Computed values

- SrZn2O3 (space group Immm): RS-DDH theoretical band-gap energy 3.42 eV
- Cs2PtCl2Br2 (space group No. 25), ε_biax = -1% in the (001) plane: HISS theoretical band-gap energy 4.12 eV
- SrRuIrO6 (space group No. 149): SevenNet-l3i5 (machine-learned potential) lowest optical phonon frequency at Γ (imaginary shown as negative) 102.5 cm^-1
- ordered Sr0.5Ca0.5I2 (space group No. 65): r²SCAN cell volume per atom 45.9 Å³ per atom